With LDA (VWN), we obtain for ScPdAs in #216 a conduction-band effective mass of 0.21 m_e. With PBEsol, we obtain for LuTaN2O in Fmm2 a conduction-band effective mass of 0.47 m_e. With HSE06, we obtain for Pb₂SnSeTe₂ in #44 a conduction-band effective mass of 0.14 m_e. With WC, we obtain for MgZnSe₂ in #166 (remark: doubtful: the gap is so narrow that the bands may be inverted) a conduction-band effective mass of 0.21 m_e. With vdW-DF3-opt2, we obtain for Ba4N2HI in R-3m a conduction-band effective mass of 0.71 m_e. Calculations on CsKBr2 in Fm-3m with LDA yield a conduction-band effective mass of 0.29 m_e. With r2SCAN, we obtain for Pb₃SSe₂ in #164 (remark: doubtful) a conduction-band effective mass of 0.15 m_e. With PBEsol, we obtain for Cs₂LiRhCl₆ in #164 (remark: doubtful) a conduction-band effective mass of 1.82 m_e. Calculations on BaPb₂Br₅Cl in #8 with r2SCAN yield a conduction-band effective mass of 0.78 m_e. Calculations on Mg₂AuGaSe₄ in #121 with r2SCAN yield a conduction-band effective mass of 0.14 m_e. Calculations on CsSrAs in #129 with r2SCAN yield a conduction-band effective mass of 0.25 m_e. Calculations on KCdCl₂Br in #123 with SCAN+rVV10 yield a conduction-band effective mass of 0.24 m_e.